Simulation summary

ScCd₂Sn in P4/mmm, No. 123, (1 1 1) surface plane by r²SCAN+rVV10 -> E_vac − E_F 4.16 eV
Th₂Co₂In in P4/mbm, No. 127, (1 1 0) surface plane, no spin by r²SCAN -> E_vac − E_F 3.60 eV
L21 Mn₂TiSi, (3 3 1) surface plane by r²SCAN -> E_vac − E_F 3.76 eV
AgTiNS in Pmn21, (010) surface by r²SCAN -> E_vac − E_F 4.08 eV
Mn₂FeRu in P4/mmm, No. 123, (2 1 2) surface plane by r²SCAN -> E_vac − E_F 4.24 eV
Lu₂NiIn₂Sn₄ in Cmmm, No. 65, (0 4 1) surface plane, no spin by r²SCAN -> E_vac − E_F 3.91 eV
NiPd₂ in P-3m1, No. 164, (01-11) surface plane by r²SCAN -> E_vac − E_F 4.94 eV
MnB in Cmcm, (101) surface by r²SCAN -> E_vac − E_F 4.87 eV
HfSb in P2₁3, No. 198, (2 1 0) surface plane by r²SCAN -> E_vac − E_F 4.08 eV
Mn₂Ir₃Al₂ in I4/mmm, No. 139, (1 1 0) surface plane by r²SCAN -> E_vac − E_F 4.90 eV
ScFeC in P42/mmc, (001) surface by r²SCAN -> E_vac − E_F 2.89 eV
Ti₂Cr₂GaC₃ in P6₃/mmc, No. 194, (10-10) surface plane by r²SCAN -> E_vac − E_F 4.16 eV